Within PBEsol, the band of the antisymmetric deformation of CH3 bonded to C (6 modes per cell) at the reacting site after the step O-H* + Hf(OEt)4 → O-Hf(OEt)3* + EtOH on α-cristobalite SiO2(101) with 4.9 single silanols per nm² (1.6 nm² cell) (remark: not checked against measurements; the product may have lower forms; rough, from few k-points) is found to have an absolute IR intensity A per cell (E ∥ surface, both directions summed) of 21 km/mol.